Formula; Space group; Functional; Result; expt.
alpha-hafnium nitride bromide; -; r2SCAN+rVV10 shifted to the HSE06 gap; "refractive index at 589 nm (along a) 2.46; refractive index at 589 nm (along b) 2.34; refractive index at 589 nm (along c) 2.16"; -
tetragonal Bi2ClHoO4; P4/mmm, tetragonal; r2SCAN shifted to the HSE06 gap; "refractive index at 589 nm (across c) 2.32; refractive index at 589 nm (along c) 2.25"; -
monoclinic BaPbS4Si; P21/m, monoclinic; r2SCAN+rVV10 shifted to the HSE06 gap; "refractive index at 589 nm (along b) 2.53; refractive index at 589 nm (at 46° from c) 2.59; refractive index at 589 nm (at 27° from a) 2.61"; -
triclinic F3Mo5O12; P1, triclinic; r2SCAN+U shifted to the HSE06 gap; "refractive index at 589 nm (at 30° from c) 1.51; refractive index at 589 nm (at 34° from a) 1.87; refractive index at 589 nm (at 48° from b) 2.46"; -
monoclinic BaGeO5Ti; C2/c, monoclinic; r2SCAN shifted to the HSE06 gap; "refractive index at 589 nm (nearly perpendicular to the bc plane) 1.99; refractive index at 589 nm (along b) 2.03; refractive index at 589 nm (at 5° from c) 2.20"; -
AgCuO2; P21/c; r2SCAN shifted to the HSE06 gap; "refractive index at 589 nm (at 11° from c) 3.27; refractive index at 589 nm (along b) 3.48; refractive index at 589 nm (at 29° from a) 4.06"; -
trigonal O9Pu2Rb3Y; P3m1, trigonal; r2SCAN shifted to the HSE06 gap; "refractive index at 589 nm (across c) 2.29; refractive index at 589 nm (along c) 2.31"; -
triclinic Cl2CuSe6; P-1, triclinic; r2SCAN+rVV10 shifted to the HSE06 gap; "refractive index at 589 nm (at 12° from a) 2.23; refractive index at 589 nm (at 13° from b) 2.74; refractive index at 589 nm (at 29° from c) 3.21"; -
monoclinic AgC3N5O5; P21/c, monoclinic; r2SCAN shifted to the HSE06 gap; "refractive index at 589 nm (along b) 1.91; refractive index at 589 nm (perpendicular to the bc plane) 1.97; refractive index at 589 nm (along c) 2.22"; -
orthorhombic EuGe3H2K3O10; Pnma, orthorhombic; r2SCAN shifted to the HSE06 gap; "refractive index at 589 nm (along a) 1.61; refractive index at 589 nm (along b) 1.56; refractive index at 589 nm (along c) 1.59"; -
monoclinic BaCl6Te; C2/m, monoclinic; r2SCAN+rVV10 shifted to the HSE06 gap; "refractive index at 589 nm (at 34° from c) 2.36; refractive index at 589 nm (along b) 2.39; refractive index at 589 nm (at 48° from a) 2.55"; -
orthorhombic ferrous tungstate (FeWO4); Pbcn, orthorhombic; r2SCAN+U shifted to the HSE06 gap; "refractive index at 589 nm (along a) 2.56; refractive index at 589 nm (along b) 2.40; refractive index at 589 nm (along c) 2.69"; FeWO4 (ferberite, P2/c): refractive index 2.25 (at 589 nm, single value listed), refractive index 2.4 (at 671 nm)
HgCd2Te3; Cc; r2SCAN shifted to the HSE06 gap + SOC; "refractive index at 589 nm (along a) 3.07; refractive index at 589 nm (along b) 3.21; refractive index at 589 nm (perpendicular to the ab plane) 3.26"; -
monoclinic MgMnRbTe3; P21/m, monoclinic; r2SCAN+rVV10 shifted to the HSE06 gap; "refractive index at 589 nm (at 13° from a) 2.23; refractive index at 589 nm (along b) 2.27; refractive index at 589 nm (at 30° from c) 2.57"; -
monoclinic C2H8N8O6Sr; C2/c, monoclinic; r2SCAN+rVV10 shifted to the HSE06 gap; "refractive index at 589 nm (at 6° from a) 1.60; refractive index at 589 nm (along b) 1.75; refractive index at 589 nm (nearly perpendicular to the ab plane) 1.86"; -
Ba3CeScS6; R-3c; r2SCAN+rVV10 shifted to the HSE06 gap; "refractive index at 589 nm (across c) 2.20; refractive index at 589 nm (along c) 2.40"; -
Na2UV2O6; C2/m; r2SCAN+U shifted to the HSE06 gap; "refractive index at 589 nm (along b) 0.76; refractive index at 589 nm (perpendicular to the ab plane) 1.89; refractive index at 589 nm (along a) 2.21"; -
monoclinic AgK3Np2S6; C2/m, monoclinic; r2SCAN+rVV10 shifted to the HSE06 gap; "refractive index at 589 nm (perpendicular to the ab plane) 2.26; refractive index at 589 nm (along b) 2.69; refractive index at 589 nm (along a) 3.12"; -
orthorhombic BeSe2Zn; Pmc21, orthorhombic; r2SCAN shifted to the HSE06 gap; "refractive index at 589 nm (along a) 2.49; refractive index at 589 nm (along b) 2.52; refractive index at 589 nm (along c) 2.53"; -
orthorhombic AgBSe2; Pna21, orthorhombic; r2SCAN shifted to the HSE06 gap; "refractive index at 589 nm (along a) 2.93; refractive index at 589 nm (along b) 2.94; refractive index at 589 nm (along c) 2.99"; -
orthorhombic CH7ClCuN2O6; Pnma, orthorhombic; r2SCAN+rVV10 shifted to the HSE06 gap; "refractive index at 589 nm (along a) 1.61; refractive index at 589 nm (along b) 1.58; refractive index at 589 nm (along c) 1.63"; -
Ca6PN2Br3; C2/m; r2SCAN shifted to the HSE06 gap; "refractive index at 589 nm (perpendicular to the ab plane) 2.28; refractive index at 589 nm (along b) 2.31; refractive index at 589 nm (along a) 2.31"; -
orthorhombic NaO3Pu; Pnma, orthorhombic; r2SCAN shifted to the HSE06 gap; "refractive index at 589 nm (along a) 2.72; refractive index at 589 nm (along b) 2.72; refractive index at 589 nm (along c) 2.62"; -
monoclinic FrIO8P2; C2/m, monoclinic; r2SCAN shifted to the HSE06 gap; "refractive index at 589 nm (at 32° from a) 1.89; refractive index at 589 nm (along b) 1.98; refractive index at 589 nm (at 25° from c) 2.00"; -